First-principles data

At the DFT-PBE level, the (100) surface plane of GeSi5 (Imm2, No. 44) (5.8 Å film, hydrogen-capped) (remark: doubtful: it includes the strain energy of another functional's geometry) shows a surface formation energy with respect to the bulk and H2 molecules of 0.129 J m-2.
According to DFT-PBE, the (0001) surface plane of hexagonal-diamond Ge (10.1 Å film, hydrogen-capped) has a surface formation energy with respect to the bulk and H2 molecules of 0.282 J m-2.
According to DFT-PBEsol, the (100) surface plane of SiGe (Iba2, No. 45) (6.8 Å film, hydrogen-capped) has a surface formation energy with respect to the bulk and H2 molecules of 0.227 J m-2.
According to PET-OMat-S (machine-learned potential), the (110) surface plane of 3C-SiC (20.0 Å film, hydrogen-capped) has a surface formation energy with respect to the bulk and H2 molecules of -0.184 J m-2.